Computed values

r2SCAN run on Ta2SiC (P63/mmc) finished: modulus of rigidity = 120 GPa, modulus of elasticity = 309 GPa
r²SCAN+U+rVV10 run on Ni5O6 (No. 12) finished: modulus of rigidity = 92 GPa, modulus of elasticity = 235 GPa
r2SCAN run on Gd5Te7 (C2/m) finished: modulus of rigidity = 23 GPa, modulus of elasticity = 56 GPa
r²SCAN+rVV10 run on C6Te2F12 (No. 14) finished: modulus of rigidity = 8 GPa, modulus of elasticity = 20 GPa
r2SCAN run on Y3Sc (P63/mmc) finished: modulus of rigidity = 29 GPa, modulus of elasticity = 70 GPa
r2SCAN run on Ti2Si3 (No. 59) finished: modulus of rigidity = 106 GPa, modulus of elasticity = 254 GPa
r2SCAN run on ZrKCs2OF5 (No. 107) finished: modulus of rigidity = 18 GPa, modulus of elasticity = 46 GPa
r2SCAN run on Nb3Be2B2 (Immm) finished: modulus of rigidity = 181 GPa, modulus of elasticity = 427 GPa
r²SCAN+rVV10 run on C12N2F10 (C2/c) finished: modulus of rigidity = 8 GPa, modulus of elasticity = 22 GPa
r²SCAN+rVV10 run on La4Mg (I4/mmm) finished: modulus of rigidity = 19 GPa, modulus of elasticity = 47 GPa
r2SCAN run on Nb2CeN4 (No. 62) finished: modulus of rigidity = 124 GPa, modulus of elasticity = 315 GPa
r²SCAN+rVV10 run on Ba2Sc2O5 (Pbam) finished: modulus of rigidity = 55 GPa, modulus of elasticity = 141 GPa